Calculated properties

Task: estimate the PBE result for CoPt2Ni (space group Cm) (-1.5% strain applied along the [100] axis).
Answer: N(E) within ~0.2 eV of E_F 1.162 states/eV per atom, average band velocity magnitude at E_F 2.862 10⁵ m/s, DOS spin polarization near E_F -55.60 % and largest local spin magnetic moment μ_spin 1.860 Bohr magnetons